r²SCAN predicts that MnSe (P6₃/mmc) (uniaxial strain ε = +1% along [0001]) (remark: without LO-TO splitting) has a highest zone-center phonon of 216 cm-1. PET-OMat-S (machine-learned potential) predicts that SmLaRh₂Cu₂ (Imm2) (remark: without LO-TO splitting) has a highest zone-center phonon of 253 cm-1.